First-principles data

formula  symmetry  case  method  ionization energy [eV]
K₂CdSnS₄  I4̄2m  (001) surface plane, 13.4-Å-thick slab  r²SCAN+D3(BJ)  6.19
HfMoO₄  I4₁/amd  (110) surface plane, 7.0-Å-thick slab  r2SCAN  4.09
RhTeBr  C2/m  sheet, 1 layer  LDA  5.53
2H-WTe₂  P6₃/mmc  freestanding sheet, 2-layer  r²SCAN+rVV10  4.84